Calculated properties

LAK on r2SCAN geometries predicts that a Ga atom (bonded to 5 O; 2.46 Å from the defect) at interstitial H (charge +1; as a hydroxyl; nearest metals Ga at 2.4 Å, Ga at 2.5 Å, Ga at 2.5 Å, Ga at 2.6 Å and Zn at 2.8 Å) in amorphous InGaZnO4 of low density (5.24 g/cm³) (remark: such values missed their lab check; a learned potential made the glass) has a C_Q(⁷¹Ga) of -13.0 MHz.